First-principles data

DFT (PBEsol) run on α-cristobalite SiO2(101) with 4.9 single silanols per nm², band of the symmetric Hf-Cl stretch of Cl bonded to Hf (one mode per cell) at the reacting site after the step Zn-O-H* + HfCl4 → Zn-O-HfCl3* + HCl (earlier: ZnMe2 binds at O-H and loses Me as CH4, then H2O replaces the grafted group's Me with OH, releasing CH4), 1.6 nm² cell (remark: such values missed their lab check in r2SCAN+rVV10; the product may have lower forms; less sure, as it couples to atoms that were held) finished: harmonic vibrational wavenumber ν̃ = 366 cm-1